Formula & Symmetry & Case & Method & Remark & Energy of substitution [eV] \\
\hline
monoclinic Zn3In2Ge3N8 & #6 & C-for-N substitution (site 2 of 8), sublattice concentration 1/16 & r2SCAN+rVV10 & - & 2.22 \\
CaPt4Ga6 & P-6m2 & Ag substituting for Pt (10-fold site), 1 in 12 & hybrid DFT (HSE06) & doubtful & 1.78 \\